Computed values

When N_O in clinopyroxene magnesium metagermanate [#15] (Wyckoff position 8f (0.14, 0.43, 0.6)) is calculated with HSE06, the (+/0) defect level above the top of the valence band is 1.18 eV, the (+/0) defect level below the bottom of the conduction band is 3.41 eV, the (0/-) defect level above the top of the valence band is 2.15 eV and the (0/-) defect level below the bottom of the conduction band is 2.44 eV.
When V_Ir in IrSbAs [#14] is calculated with r2SCAN with HSE06 band edges (remark: further charges may be stable), the (0/-) defect level above the top of the valence band is 0.61 eV, the (0/-) defect level below the bottom of the conduction band is 0.66 eV, the (-/2-) defect level above the top of the valence band is 0.97 eV and the (-/2-) defect level below the bottom of the conduction band is 0.31 eV.
When La_Zr in monoclinic zirconium(IV) oxide is calculated with r2SCAN, the (0/-) defect level above the top of the valence band is 0.16 eV.
We ran HSE06 on N_O in Sc₃YO₆ [#206] and found that its (3+/2+) defect level above the top of the valence band is 0.62 eV, its (3+/2+) defect level below the bottom of the conduction band is 4.81 eV, its (2+/+) defect level above the top of the valence band is 1.82 eV, its (2+/+) defect level below the bottom of the conduction band is 3.61 eV, its (+/0) defect level above the top of the valence band is 1.91 eV and its (+/0) defect level below the bottom of the conduction band is 3.52 eV.
When Al_Zn in InZnAgSe₃ [#8] is calculated with HSE06, the (+/0) defect level above the top of the valence band is 0.94 eV and the (+/0) defect level below the bottom of the conduction band is 0.01 eV.
We ran r2SCAN+rVV10 with HSE06 band edges on P_S in NbS₄ [#15] (Wyckoff position 8f (0.25, 0.44, 0.56)) and found that its (0/-) defect level above the top of the valence band is 0.68 eV and its (0/-) defect level below the bottom of the conduction band is 0.93 eV.
When As_O in monoclinic hafnium(IV) oxide (reduced coordinates (0.43, 0.17, 0.66), position 4e) is calculated with HSE06 (remark: further charges may be stable), the (3+/+) defect level above the top of the valence band is 2.67 eV, the (3+/+) defect level below the bottom of the conduction band is 3.05 eV, the (+/-) defect level above the top of the valence band is 3.55 eV and the (+/-) defect level below the bottom of the conduction band is 2.16 eV.
When V_Ag in AgLaCaTe₃ [#11] is calculated with r2SCAN+rVV10 with HSE06 band edges, the (0/-) defect level above the top of the valence band is 0.03 eV and the (0/-) defect level below the bottom of the conduction band is 1.22 eV.
We ran r2SCAN with HSE06 band edges on Mo on Ga's site in β-Ga2O3 [C2/m] (site 4i at 0.09 0 0.29) (remark: further charges may be stable) and found that its (3+/2+) defect level above the top of the valence band is 1.76 eV, its (3+/2+) defect level below the bottom of the conduction band is 2.42 eV, its (2+/+) defect level above the top of the valence band is 2.76 eV and its (2+/+) defect level below the bottom of the conduction band is 1.42 eV.
When Cl_O in Sc₄Ba₃O₉ [#166] (18h position, fractional coordinates 0.16, 0.84, 0.78) is calculated with HSE06 (remark: further charges may be stable), the (+/0) defect level above the top of the valence band is 4.39 eV and the (+/0) defect level below the bottom of the conduction band is 0.57 eV.
We ran HSE06 on Cuᵢ in Cu₂CaS₂ [#164] and found that its (+/0) defect level above the top of the valence band is 2.31 eV and its (+/0) defect level below the bottom of the conduction band is 0.11 eV.
We ran r2SCAN on the (V_Zr + V_O) complex in hafnium zirconate [#7] (compositionally ordered alloy) (remark: the host may rearrange around v_O–v_Zr(0)) and found that its (0/2-) defect level above the top of the valence band is 0.66 eV.
When Ca on Al's site next to a vacancy of Al in α-Al2O3 [R-3c] is calculated with r2SCAN (remark: Ca_Al–v_Al can rearrange into a lower defect), the (2-/3-) defect level above the top of the valence band is 1.36 eV.
When Al_Zn in Zn₃CdSe₄ [#215] is calculated with HSE06, the (+/0) defect level above the top of the valence band is 2.08 eV and the (+/0) defect level below the bottom of the conduction band is 0.02 eV.
We ran HSE06 on Pt_Ba in ZrPtBa₂O₆ [#225] (remark: further charges may be stable) and found that its (2+/+) defect level above the top of the valence band is 0.17 eV, its (2+/+) defect level below the bottom of the conduction band is 3.14 eV, its (+/0) defect level above the top of the valence band is 0.46 eV and its (+/0) defect level below the bottom of the conduction band is 2.85 eV.
When V_Mg in ZnMg₃Te₄ [#215] is calculated with r2SCAN+rVV10 with HSE06 band edges (remark: further charges may be stable), the (3+/2+) defect level above the top of the valence band is 0.10 eV, the (3+/2+) defect level below the bottom of the conduction band is 2.72 eV, the (2+/0) defect level above the top of the valence band is 0.39 eV, the (2+/0) defect level below the bottom of the conduction band is 2.43 eV, the (-/2-) defect level above the top of the valence band is 1.42 eV and the (-/2-) defect level below the bottom of the conduction band is 1.40 eV.